InGaS2 in P21/m / GW (G₀W₀@PBEsol) / calculated electronic band gap 1.71 eV
NiSe in P-3m1, sheet, 4 layers / rVV10 / calculated electronic band gap 0.00 eV
intermetallic NbCo<sub>2</sub>Al<sub>3</sub> (110) in P4/mmm, 4.0 Å thick layer / PBEsol+DMFT / calculated electronic band gap 0.00 eV
barium magnesium silicide (BaMgSi) in Pnma / HISS+SOC / calculated electronic band gap 0.46 eV
intermetallic BaMg<sub>2</sub> in P6<sub>3</sub>/mmc / DFT-r2SCAN / calculated electronic band gap 0.00 eV
RbSiH3 in P21/m, (100) surface, 13.8 Å film / r2SCAN+D3(BJ) / calculated electronic band gap 2.69 eV
beta-TcCl<sub>3</sub> / HSE06+D3(BJ) (remark: doubtful) / calculated electronic band gap 0.72 eV
zinc gallium tin antimonide (ZnGaSnSb<sub>3</sub>) in Imm2, (010) surface plane, 8.9 Å thick layer / DFT (LDA) / calculated electronic band gap 0.17 eV